Computed values

polar orthorhombic HfO₂(111) thin film (space group Pca2_1) with nitrogen-terminated VN(111) top and bottom electrodes shorted together, 6 cation planes thick, rock-salt VN strained to fit the film, abrupt single-domain model, polarization counted from cubic fluorite, at the interface that the polarization points away from by r²SCAN+rVV10 (remark: not checked against measurements; the electrode is strained by up to 7.3%; an electrode reconstructed) => areal number density of film Hf to electrode V contacts 11.1 per nm², shortest contact distance between film Hf and electrode V atoms 2.99 Å, mean interfacial bond length between film Hf and electrode V 3.45 Å
short-circuited VN(110)/Hf₀.₅Zr₀.₅O₂(001)/VN(110) capacitor with a ferroelectric Pca2_1 film, 8 cation planes thick, ordered alloy, rock-salt VN strained to fit the film, single domain, polarization counted from cubic fluorite, at the interface that the polarization points toward by r²SCAN+rVV10 (remark: not checked against measurements; the electrode is strained by up to 6.4%; an electrode reconstructed; an interface reacted; the film reconstructed here) => areal number density of film Hf to electrode V contacts 16.4 per nm², shortest contact distance between film Hf and electrode V atoms 2.86 Å, mean interfacial bond length between film Hf and electrode V 3.38 Å